Simulation summary

Calculations on the reaction Hf(NMe2)4 → HfC6H18N3* + C2H6N(H)* (in which the surface's O-H bond parts, with what it took from the surface in brackets; Hf(NMe2)4 = tetrakis(dimethylamido)hafnium) on hydroxylated monoclinic HfO2(-111), with 2.3 terminal OH and 2.3 bridging OH per nm² (1.31 nm² cell) with optB88-vdW//r2SCAN+rVV10 (remark: r2SCAN+rVV10 missed its lab check on barriers) yield an activation barrier from the adsorbed state of 0.99 eV and a transition-state energy referenced to the reactants at infinite separation of -1.80 eV.

With transition-state theory on r2SCAN+rVV10, we obtain for a lone Si ad-atom directly on GaN(10-10), with no layer in between (remark: this method missed its lab check on barriers; the adatom is metastable, as it's lower once it enters or rearranges the surface; the prefactor is assumed, and may be tenfold off) a k_hop per path along the easiest direction (T = 25 °C) of 51000 s⁻¹, a k_hop per path along the easiest direction (T = 100 °C) of 1.9e+06 s⁻¹, a k_hop per path along the easiest direction (T = 250 °C) of 1.1e+08 s⁻¹ and a k_hop per path along the easiest direction (T = 400 °C) of 1.1e+09 s⁻¹.

With HSE06, we obtain for substitutional P on the Al site in α-Al2O3 (R-3c, #167) (N↑ − N↓ equivalent to 0 μB at q = +2 and 1 μB at q = +1) (remark: one charge is never the lowest (negative U); from an extrapolated curve; such values missed their lab check) an energy released on relaxing charge state +1 from the equilibrium geometry of charge state +2 to its own of 2.87 eV and a Huang-Rhys parameter for charge state +1, from the relaxed geometry of charge state +2 of 59.

With scalar-relativistic Hartree-Fock, we obtain for the Na + Ta system (two neutral atoms in free space) (spin-polarized (unrestricted), lowest state found) (remark: unlike r2SCAN's) a net number of unpaired spins at a separation of 1.1 Å of 4.

Calculations on the reaction O-H* + acetone → O-(acetone·H)* on amorphous SiO2 with 4.1 OH/nm² (1.45 nm² supercell) with ωB97M-V//r2SCAN+rVV10 (remark: not checked against measurements; one patch of a glass that a learned potential made; the slab has a lower form) yield a reaction energy from the separated reactants to the adsorbed products, with the surface annealed of -0.62 eV.

With r2SCAN ΔSCF on r2SCAN+rVV10 geometries, we obtain for a Si atom (in C2H6ClSi; bonded to 2 C and Cl, and to Rh of the surface) of reacted SiMe2Cl2 (split into C2H6ClSi (on Rh) and Cl (on Rh)) on bare Rh(111) (coverage 1.01 per nm²) (remark: its lab check passed, but had no case like this; other products may be lower) a Si 2p3/2 binding energy (referenced to the Fermi level, calibrated to one measured line) of 99.95 eV.

With r2SCAN on r2SCAN+rVV10 geometries, we obtain for a surface C atom (bonded to 3 H, and to B of the adsorbate; 2.7 Å above the adsorbate-free surface's top heavy atom) beside reacted BF3 (split into CH3BF2 (with CH3 from the slab, with no bond to the surface) and F (on Si)) on Si(111), with one CH3 on each top Si atom (coverage 0.87 per nm²) (remark: other products may be lower) a Bader atomic charge q(C) in the electronic ground state of -0.70 e and a C Bader charge (core-hole state, incl. hole charge) of -1.43 e.

With r2SCAN, we obtain for an In atom (neighbours O at 2.02, 2.04, 2.24, 2.26 and 2.37 Å; nearest metal Ga at 2.91 Å; 2.26 Å from the defect) at an O vacancy (charge +1; the missing O was bonded to 2 In and 2 Zn; nearest metals Zn at 1.9 Å, In at 2.2 Å, In at 2.3 Å, Zn at 2.5 Å and Zn at 3.2 Å) in amorphous InGaZnO4 (cooled at 270 K/ps) (remark: a learned potential made the glass; this form is never the stable one in HSE06) an atomic s spin population ρ_s in the PAW sphere of 0.010 electrons, a p-orbital spin population in the atom's PAW sphere of 0.009 electrons and a l = 2 spin population in the atom's PAW augmentation sphere of 0.007 electrons.